r2SCAN+rVV10 gives a bilayer of MoSiGeN4 (N-Si-N-Mo-N-Ge-N from the bottom) midway between AbBcBbA BcCaCcB and AbBcBbA CaAbAaC stacking (anion positions in capital letters, lowest atomic plane first) (remark: not checked against measurements) a relative stacking energy (reference: AbBcBbA BcCaCcB) of 12.40 meV per unit cell, an interlayer distance between facing atomic planes of 3.020 Å and a Δφ (electrostatic potential in vacuum, above minus below) of -1062.5 mV.
HSE06-D3(BJ) on r2SCAN+rVV10 geometries gives parallel bilayer WSi₂N₄ at the midpoint between the AbBcBbA BcCaCcB and AbBcBbA CaAbAaC stackings (εxx = εyy = -2%, atomic planes listed from the bottom, A/B/C for anions and a/b/c for cations) (remark: not checked against measurements; sensitive to the layer spacing, which this method didn't relax) a relative stacking energy (reference: AbBcBbA BcCaCcB) of 15.99 meV per unit cell.